rhombohedral Ga2Ba2H9F in #146 | DFT (r2SCAN) | ΔEf: -0.68 eV atom⁻¹
monoclinic PNS2 in #5 | r2SCAN+rVV10 | ΔEf: -0.10 eV atom⁻¹